compound  system  theory  remark  result
interstitially incorporated Ge in amorphous Ni60Nb40  largest-void insertion with ionic relaxation, mean of the per-site values  PBEsol on r2SCAN geometries  the same calculation in r2SCAN missed its lab check; a learned potential made the glass; single hops understate the barrier to diffusion  lowest single-hop migration barrier 1.29 eV
interstitially incorporated B in amorphous Zr41Si11N48  largest-void insertion with ionic relaxation, mean of the per-site values  PBEsol on r2SCAN geometries  the same calculation in r2SCAN missed its lab check; a learned potential made the glass; single hops understate the barrier to diffusion  lowest single-hop migration barrier 1.13 eV; solution energy at the transition state of the lowest-barrier hop (bulk B reference) 1.46 eV
interstitially incorporated In in amorphous W4N  largest-void insertion with ionic relaxation, mean of the per-site values  RPBE on r2SCAN geometries  the same calculation in r2SCAN missed its lab check; a learned potential made the glass; a lower path may be missing; other atoms move most in some hops; single hops understate the barrier to diffusion  lowest single-hop migration barrier 2.57 eV
an extra Bi atom in amorphous ZrB2  relaxed from the largest voids, mean over sites  r2SCAN  this method missed its lab check; a learned potential made the glass; some hops end in hardly any well; single hops understate the barrier to diffusion  lowest single-hop migration barrier 3.31 eV; solution energy at the transition state of the lowest-barrier hop (bulk Bi reference) 6.41 eV